DFT results

crystal & space group & system & method & shortest Gd–P bond length, q = 0 [Å] & off-center displacement of Gd (charge state 0) [Å] \\
\hline
GaAl$_{3}$P$_{4}$ & P-43m, cubic & $\mathrm{Gd_{Ga}}$, an ordered alloy & r2SCAN & 2.68 & 0.03 \\